Calculated properties

Within ωB97M-V//ωB97X-D3(BJ), the gas-phase formation of MoHBr$_{3}$ and Al(CH$_{3}$)$_{2}$Br from MoBr$_{4}$ and AlH(CH$_{3}$)$_{2}$ via ligand exchange (remark: not checked against measurements) is found to have a reaction enthalpy at 298 K of -61.4 kJ/mol, a Gibbs energy of reaction at 100 °C and 1 bar of -68.9 kJ/mol, a Gibbs energy of reaction at 200 °C and 1 bar of -71.5 kJ/mol, a Gibbs energy of reaction at 300 °C and 1 bar of -74.3 kJ/mol and a Gibbs energy of reaction at 400 °C and 1 bar of -77.1 kJ/mol.